crystal, space group, method, remark, enthalpy of formation [eV atom⁻¹]
ZrRh5, #65, MACE-MPA-0 (machine-learned potential), -, -0.42
In2Ga4SeS5, #8, SevenNet-l3i5+D3(BJ) (machine-learned potential), -, -0.64
NbAg2, P6/mmm, OFR2, -, 0.21
Lu2FeAs2, #36, GGA-PBE, -, -0.95
Mn3B, Pnma, SCAN, doubtful: it includes the strain energy of another functional's geometry, -0.05
Pb2SnZr3O9, P4/mmm, MACE-MPA-0 (machine-learned potential), -, -2.50
ordered Hf0.75Zr0.25Se2, #166, rev-vdW-DF2, -, -1.34
Si4H8N2S2, #15, rVV10, -, -0.20
CoAg6, #166, r2SCAN meta-GGA, doubtful: it includes the strain energy of another functional's geometry, 0.15
Sr2BaNbO6, C2/m, r2SCAN meta-GGA, -, -2.86
Re5Ga, #65, optB86b-vdW, doubtful: it includes the strain energy of another functional's geometry, 0.18
Be2Zn5S4Se3, R3m, GGA-PBEsol, -, -0.76
Mo4VSTe9, Cm, GAM, doubtful: it includes the strain energy of another functional's geometry, 0.01
Ni7PdIn4, #187, MACE-MPA-0 (machine-learned potential), -, -0.06
AlB3P4, #160, r2SCAN meta-GGA, -, -0.33
Mg7Sn, P-6m2, GGA-PBEsol, -, -0.06
ordered PdTe0.5Se1.5, #7, HSE06 hybrid DFT, doubtful: it includes the strain energy of another functional's geometry, -0.28
W3GeSi5, #107, r2SCAN meta-GGA, -, -0.22
Ge4SSe3, P4/mmm, PET-OMAD-S (machine-learned potential), -, -0.24
Cd4IrAuIn2, #187, mBEEF, -, -0.13
Li4Zn3, P6/mmm, GGA-PBEsol, -, -0.15
ordered BiSI0.5Cl0.5, #156, rev-vdW-DF2, -, -0.68
Ti3S4Te2, #156, r2SCAN+D3(BJ), -, -1.33
Pu2Au2In, #127, PET-OMat-S (machine-learned potential), not the ground state, -0.50
Ir2Co3Ag, P3m1, PET-OMat-S (machine-learned potential), -, 0.15
Cu2TiF6, #162, r2SCAN meta-GGA, -, -2.55
Al3B3N4As2, #156, r2SCAN meta-GGA, -, -0.54
Cu3Ga2Sb, #123, GGA-PBEsol, -, 0.10
AlGa4NAs4, R3m, GGA-PBEsol, -, -0.25
Sc2H2ClBr3, #156, r2SCAN+D3(BJ), -, -1.73
Ti4InC2O, #187, HSE06 hybrid DFT, -, -1.34
Rh3Ni3Cu2Al8, #123, PET-OMat-S (machine-learned potential), -, -0.69